Simulation summary

scalar-relativistic LDA gives an isolated pair of neutral Hf and Pt atoms (lowest electronic state found, relative to the separate atoms) (remark: not checked against measurements; lacks spin-orbit coupling, which matters here) a pair potential V(r) at r = 1.1 Å of 167.2 eV, a pair potential V(r) at r = 1.2 Å of 100.6 eV, a pair potential V(r) at r = 1.3 Å of 59.59 eV, a pair potential V(r) at r = 1.4 Å of 33.96 eV, a pair potential V(r) at r = 1.5 Å of 17.70 eV and a pair potential V(r) at r = 1.6 Å of 7.477 eV.
scalar-relativistic PBE0 gives the tellurium–thallium neutral-atom pair in isolation (ΔE = E_pair − ΣE_atom, lowest electronic state identified) (remark: not checked against measurements) a pair potential V(r) at r = 0.9 Å of 573.8 eV, a pair potential V(r) at r = 1 Å of 363.9 eV and a pair potential V(r) at r = 1.1 Å of 232.0 eV.
scalar-relativistic Hartree-Fock predicts that the tellurium–lead neutral-atom pair in isolation (ΔE = E_pair − ΣE_atom, lowest electronic state identified) (remark: not checked against measurements) has a pair potential V(r) at r = 0.9 Å of 601.6 eV, a pair potential V(r) at r = 1 Å of 382.8 eV and a pair potential V(r) at r = 1.1 Å of 245.3 eV.
scalar-relativistic CCSD(T) predicts that the germanium–rhenium neutral-atom pair in isolation (ΔE = E_pair − ΣE_atom, lowest electronic state identified) (remark: not checked against measurements; lacks spin-orbit coupling, which matters here) has a pair potential V(r) at r = 1 Å of 179.7 eV, a pair potential V(r) at r = 1.1 Å of 113.5 eV, a pair potential V(r) at r = 1.2 Å of 72.65 eV, a pair potential V(r) at r = 1.4 Å of 29.38 eV, a pair potential V(r) at r = 1.6 Å of 10.21 eV and a pair potential V(r) at r = 1.8 Å of 1.784 eV.
scalar-relativistic CCSD(T) gives the selenium–ruthenium neutral-atom pair in isolation (ΔE = E_pair − ΣE_atom, lowest electronic state identified) (remark: not checked against measurements) a pair potential V(r) at r = 1 Å of 171.1 eV, a pair potential V(r) at r = 1.1 Å of 106.6 eV, a pair potential V(r) at r = 1.2 Å of 65.45 eV, a pair potential V(r) at r = 1.3 Å of 39.47 eV, a pair potential V(r) at r = 1.4 Å of 23.14 eV and a pair potential V(r) at r = 1.5 Å of 12.82 eV.
scalar-relativistic Hartree-Fock predicts that the beryllium–antimony neutral-atom pair in isolation (ΔE = E_pair − ΣE_atom, lowest electronic state identified) (remark: not checked against measurements) has a pair potential V(r) at r = 0.125 Å of 9324.5 eV, a pair potential V(r) at r = 0.15 Å of 6809.1 eV, a pair potential V(r) at r = 0.2 Å of 4039.5 eV, a pair potential V(r) at r = 0.25 Å of 2559.8 eV, a pair potential V(r) at r = 0.3 Å of 1690.5 eV and a pair potential V(r) at r = 0.35 Å of 1164.6 eV.
scalar-relativistic LDA predicts that the magnesium–cadmium neutral-atom pair in isolation (ΔE = E_pair − ΣE_atom, lowest electronic state identified) (remark: not checked against measurements) has a pair potential V(r) at r = 1.8 Å of 4.986 eV, a pair potential V(r) at r = 2 Å of 2.495 eV, a pair potential V(r) at r = 2.2 Å of 1.154 eV, a pair potential V(r) at r = 2.4 Å of 0.434 eV, a pair potential V(r) at r = 2.6 Å of 0.059 eV and a pair potential V(r) at r = 2.8 Å of -0.124 eV.
scalar-relativistic LDA predicts that the sodium–technetium neutral-atom pair in isolation (ΔE = E_pair − ΣE_atom, lowest electronic state identified) (remark: not checked against measurements) has a pair potential V(r) at r = 1.1 Å of 52.56 eV, a pair potential V(r) at r = 1.2 Å of 34.50 eV, a pair potential V(r) at r = 1.3 Å of 22.47 eV, a pair potential V(r) at r = 1.4 Å of 14.29 eV, a pair potential V(r) at r = 1.5 Å of 9.185 eV and a pair potential V(r) at r = 1.6 Å of 6.027 eV.
scalar-relativistic r²SCAN gives the carbon–iridium neutral-atom pair in isolation (ΔE = E_pair − ΣE_atom, lowest electronic state identified) (remark: not checked against measurements) a pair potential V(r) at r = 0.5 Å of 705.2 eV, a pair potential V(r) at r = 0.6 Å of 391.9 eV and a pair potential V(r) at r = 0.7 Å of 220.3 eV.
scalar-relativistic ωB97M-V gives an isolated pair of neutral Li and Ru atoms (lowest electronic state found, relative to the separate atoms) (remark: not checked against measurements) a pair potential V(r) at r = 1.4 Å of 3.101 eV, a pair potential V(r) at r = 1.5 Å of 1.888 eV, a pair potential V(r) at r = 1.6 Å of 0.956 eV, a pair potential V(r) at r = 1.8 Å of -0.269 eV and a pair potential V(r) at r = 2 Å of -1.048 eV.
scalar-relativistic CCSD(T) gives the iron–iodine neutral-atom pair in isolation (ΔE = E_pair − ΣE_atom, lowest electronic state identified) (remark: not checked against measurements) a pair potential V(r) at r = 1.1 Å of 106.1 eV, a pair potential V(r) at r = 1.3 Å of 45.45 eV, a pair potential V(r) at r = 1.4 Å of 29.05 eV, a pair potential V(r) at r = 1.5 Å of 18.30 eV, a pair potential V(r) at r = 1.6 Å of 11.14 eV and a pair potential V(r) at r = 1.8 Å of 3.150 eV.
scalar-relativistic PBE0 gives the argon–krypton neutral-atom pair in isolation (ΔE = E_pair − ΣE_atom, lowest electronic state identified) (remark: the same calculation in r2SCAN missed its lab check on noble gases' repulsion below 80 eV) a pair potential V(r) at r = 3 Å of 0.193 eV, a pair potential V(r) at r = 3.25 Å of 0.070 eV and a pair potential V(r) at r = 3.5 Å of 0.021 eV.